Computed values

DFT-r2SCAN run on Zn6Ni6Sc in Immm, no. 71 finished: hyperbolic window width = 0.00 eV, avg. Im ε_inter for λ from 800 to 2500 nm = 47
r2SCAN+U run on GaNiFrF6 in Imma, no. 74 finished: number of electrons in occupied 2p states per F atom = 5.7, normalized first moment of the occupied F 2p projected density of states about the VBM = -3.24 eV